{"formula": "trigonal Sc3C2I", "sg": "No. 164", "xc": "WC", "remark": "doubtful: the gap is so narrow that the bands may be inverted", "average electron effective mass [m_0]": 0.41}